- Li2ZnCl4 (space group I-42m, #121): r2SCAN+rVV10 ΔHf -1.81 eV/atom
- Fe3NiN (space group Pm-3m): r2SCAN, from the Fermi surface directionally averaged Drude plasma energy 3.66 eV
- CuZnSeBr (space group Pmmn): r2SCAN+D4 (remark: or more) highest hole effective mass in any crystal direction 50 mₑ
- LaIrP (space group P6_3/mmc, #194): DFT (r2SCAN) ΔHf -1.30 eV/atom
- GeAs2 (space group Pnma, #62): DFT (r2SCAN) ion-clamped dielectric constant 15.60, frequency of the lowest Γ-point optical mode 45 cm^-1, frequency of the highest optical mode at the Γ point (LO–TO splitting included) 281 cm^-1
- Li2Ca2Se3 (space group R-3m, #166), temperature: 300, bands: hse06, carriers: holes, doping: 19: r2SCAN's bands fitted to HSE06's (with spin-orbit coupling) Eg used (HSE06+SOC) 3.29 eV
- Pr6O8Se (space group P-31m): r2SCAN, of the electrons alone, at long wavelengths index of refraction 2.165, birefringence magnitude 0.030
- NbB12 (space group Fm-3m, #225): DFT (r2SCAN) current spin polarisation (positive for majority spin) 0.0 %, lowest Drude plasma frequency in any crystal direction 6.22 eV, ωp (maximum over directions) 6.22 eV, ρ × λ 12.0 10⁻¹⁶ Ω m², ρ0λ along the optimal transport axis 12.0 10⁻¹⁶ Ω m², worst-axis ρλ product 12.0 10⁻¹⁶ Ω m²
- Ni4IrSnP (space group P4/mmm): DFT (r2SCAN) density ρ 10.68 g/cm^3, E_coh per atom 4.93 eV/atom, Fermi-level density of states 0.201 per eV per atom
- Ba2Sr2Ti3GeO12 (space group Pn-3m, #224): DFT (r2SCAN) shear modulus 106 GPa, elastic modulus 260 GPa
- TiMo (space group Imma, #74): DFT (r2SCAN) average volume per atom 16.0 Å^3/atom
- Lu4RuOs (space group P4/mmm): anisotropic Eliashberg theory in PBEsol anisotropic Eliashberg Tc 0.0 K
- Ga2AsSeBr (space group Pmn2_1, #31): a calculation of effective masses (r2SCAN on HSE06's structure, without spin-orbit coupling) hole effective mass in the lightest direction 0.13 mₑ, vertical energy spacing from the valence band edge to the next band below 0.36 eV, smallest splitting between the lowest and next conduction bands near the conduction band minimum 0.51 eV, minimum energy spacing between the highest and second-highest valence bands near the band edge 0.28 eV, larger of the average electron and hole effective masses in r2SCAN 0.34 mₑ
- AuGaCl4 (space group I4/mcm): rev-vdW-DF2 total magnetic moment per atom 0.00 Bohr magnetons per atom
- double perovskite Sr2ZnTeO6 (space group I4/m, #87): r2SCAN, averaged at 300 K direction-averaged hole mass 2.189 mₑ
- LuInO3 (space group R-3, #148): hybrid DFT (HSE06) calculated electronic band gap 4.49 eV
- KLaGeSe4 (space group P2_1, #4): DFT (r2SCAN) average volume per atom 30.5 Å^3/atom
- TiH2Se4 (space group P21): r2SCAN+D4 density ρ 4.20 g/cm^3, energy relative to competing phases 44 meV per atom
- ZnGaSe2 (space group P3m1, #156): a fit to the RPA's screening (on r2SCAN's bands) reciprocal screening length 1.20 Å⁻¹
- BiRhSe (space group P2_13, #198): r2SCAN, of the electrons alone, at long wavelengths birefringence magnitude 0.000, index of refraction 5.190
- Be3As2 (space group I-42d, #122): hybrid DFT (HSE06) calculated electronic band gap 1.12 eV
- K2W4O13 (space group P6, #168): DFT (LDA) density ρ 6.39 g/cm^3
- Te7O12F4 (space group C2, #5): hybrid DFT (HSE06) calculated electronic band gap 4.37 eV
- HgAlF4 (space group P-1, #2): r2SCAN+D4 ΔHf -3.01 eV/atom